CaAlSnN3 [Cm]; HSE06; atomic volume 14.1 Å³ per atom
scandium tantalum carbide Sc6Ta2C7 [Fm-3m], (110)-oriented surface; r2SCAN; specific surface energy 1.93 J m-2
intermetallic AgAu2 [Immm], S at infinite dilution; r2SCAN; enthalpy of solution of S substituting for Au 0.96 eV; solution energy of S on the Au site at saturation 1.24 eV; volume change per S atom substituting for Au 2.1 Å^3; binding energy between a vacancy and substitutional sulfur on the gold site 0.37 eV
BaAc4P4S [I4/m]; HSE06; calculated energy gap 0.82 eV
cesium cadmium aluminum phosphide CsCdAl2P3 [Ama2]; r2SCAN; net spin moment 0.00 μB/atom
NaNb8C6S4 [P2/m], (001)-oriented surface; r2SCAN; specific surface energy 0.38 J m-2
ordered In0.25Al0.75Sb [Pmn2_1]; HSE06 with spin-orbit coupling; HSE06 direct–fundamental gap difference including SOC 0.00 eV; HSE06 energy gap without minus with spin-orbit interaction 0.23 eV
calcium magnesium cobalt silicide CaMgCo2Si2 [P4/nmm]; r2SCAN+rVV10; E_form -0.40 eV/atom
intermetallic LaCuBi2 [P4/nmm]; r2SCAN+rVV10; E_form -0.65 eV/atom
intermetallic Pr12Ni5Tl [Immm], interstitial N; r2SCAN (remark: 4f moments left out); ΔM_tot of the cell on adding one N atom 0.00 μB
thorium hafnium selenide ThHf2Se6 [P-31m]; r2SCAN+D4; B_0 28 GPa
HfAu9 [C2/m]; r2SCAN; net spin moment 0.00 μB/atom
ordered Bi2Te0.5Se2.5 [R-3m]; r2SCAN+rVV10; net spin moment 0.00 μB/atom
LiSr2CuAs2 [Pmmn]; DD-RSH-CAM with spin-orbit coupling; calculated energy gap 1.23 eV
aluminum vanadium oxide Al3VO6 [R3]; SCAN; atomic volume 8.9 Å³ per atom
hafnium niobium silicide Hf2NbSi2 [P4/mbm], (111)-oriented surface; r2SCAN; WF 4.21 eV
potassium manganese tungsten oxide KMnW2O8 [P-1]; r2SCAN+U; calculated energy gap 1.64 eV
RaPbS2 [P21/c], (001) surface; r2SCAN; specific surface energy 0.32 J m-2
AlB2-type hafnium diboride, neutral B monovacancy; r2SCAN; neutral vacancy formation energy E_f for the highest-electronegativity element 3.10 eV; total magnetic moment change ΔM upon vacancy formation 0.00 μB
cesium yttrium telluride CsYTe4 [P4/nmm], (113)-oriented surface; r2SCAN+rVV10; specific surface energy 0.35 J m-2
ordered NdGa0.5Al0.5O3 [P2_1/c]; HSE06; density 7.22 g cm⁻³; energy above the lowest-energy combination of other phases 17 meV/atom
gadolinium tungsten oxide Gd2W4O15 [P2_1/c]; r2SCAN (remark: the magnetic order is undecided); max. atomic moment 6.87 μB; μ_0M 0.00 T; energy change from FM to the most stable non-FM ordering 0.0 meV per magnetic atom
Cs2K2MgIn2As4 [Pccm]; r2SCAN, with faces that a learned potential relaxed and DFT didn't; 5 nm particle formation energy from slabs optimized with a machine learning potential rather than DFT -0.588 eV/atom
tantalum gold carbide Ta6Au2C3 [R-3m]; r2SCAN; E_form -0.54 eV/atom